Simulation summary

PET-OMAD-S (machine-learned potential) gives Ga3RhY2 (P6_3/mmc) (remark: without LO-TO splitting) a highest optical phonon frequency at Γ of 235 cm-1. MACE-MPA-0 (machine-learned potential) predicts that LiSe4TiV (Cm) (remark: without LO-TO splitting) has a highest optical phonon frequency at Γ of 295 cm-1. MACE-MPA-0 (machine-learned potential) gives AgAlMg6 (I4/mmm) (remark: without LO-TO splitting) a highest optical phonon frequency at Γ of 238 cm-1. PBEsol gives Al6CoRh2Ru3 (Immm) (remark: without LO-TO splitting) a highest optical phonon frequency at Γ of 372 cm-1. PBEsol predicts that AlAs2In3Sb2 (P3m1) (remark: without LO-TO splitting) has a highest optical phonon frequency at Γ of 325 cm-1. PBEsol gives InPd4Pt2 (C2/m) (remark: without LO-TO splitting) a highest optical phonon frequency at Γ of 205 cm-1. PET-OMat-S (machine-learned potential) gives BiGeLiTe3 (P3m1) (remark: without LO-TO splitting) a highest optical phonon frequency at Γ of 212 cm-1. PBEsol gives BiCa4ITe2 (I4/mmm) (remark: without LO-TO splitting) a highest optical phonon frequency at Γ of 176 cm-1. PET-OMat-S (machine-learned potential) predicts that Pd3NiCu2 (P4/mmm) (remark: without LO-TO splitting) has a highest optical phonon frequency at Γ of 213 cm-1. MACE-MPA-0 (machine-learned potential) gives As2In3Sb (Cmc2_1) (remark: without LO-TO splitting) a highest optical phonon frequency at Γ of 209 cm-1. PBEsol predicts that AsCsZn (C2/m) (remark: without LO-TO splitting) has a highest optical phonon frequency at Γ of 267 cm-1. PET-OMAD-S (machine-learned potential) gives AsGeRu2Sr (I4mm) (remark: without LO-TO splitting) a highest optical phonon frequency at Γ of 281 cm-1.